HSE06 predicts that S on C's site next to a vacancy of Si in 4H-SiC (space group P63mc) (4H polytype, charge +1, spin 3/2, on the hexagonal site of Si and the quasi-cubic site of C, about Cs symmetry, nucleus: Si with 4 C at 1.84 to 1.89 Å, 1.84 Å from the atom with the most spin) (remark: a state with opposed spins is lower; the ground state is unsure; the isotropic part lacks core polarization) has a ²⁹Si principal hyperfine coupling constant (smallest in magnitude) of 10.7 MHz, an intermediate-magnitude principal value of the ²⁹Si hyperfine tensor of 11.2 MHz and a largest-magnitude principal value of the ²⁹Si hyperfine tensor of 11.7 MHz.